Computed values

Crystal & Symmetry & Case & Theory & Remark & Volume per atom [Å³/atom] \\
\hline
Mg6TiO8 & Fm-3m & - & HSE & - & 10.0 \\
Ti5Mo4Ru & P4/mmm, No. 123 & - & GGA-PBEsol & - & 15.0 \\
Mg2Hg2S3Se & Cmm2, No. 35 & - & GAM & - & 26.4 \\
CoPtNi6Si8 & Pm, No. 6 & - & GGA-PBEsol & - & 12.2 \\
Ti3Sn & Pm-3m, No. 221 & - & PET-OMat-S (machine-learned potential) & - & 18.0 \\
CrFe4Rh & F-43m, No. 216 & +1.5% (001) biaxial strain & GGA-PBEsol & doubtful & 11.7 \\
PbGe4Se5 & Immm, No. 71 & - & GGA-PBEsol & - & 23.0 \\
MoAgCl6 & R-3 & -1% uniaxial strain along [1-100] & PET-OMat-S (machine-learned potential) & - & 25.2 \\
SrLi6F8 & R-3, No. 148 & - & GGA-PBEsol & - & 10.6 \\
Hf4FeCuP2 & Pm, No. 6 & [001] axis strained uniaxially by +3% & GGA-PBEsol & - & 16.1 \\
MgMnSi & P4/nmm, No. 129 & [001] axis strained uniaxially by +2.4% & rVV10 & - & 15.8 \\
CoPtAl2 & R3 & - & EAM (force field) & - & 14.5 \\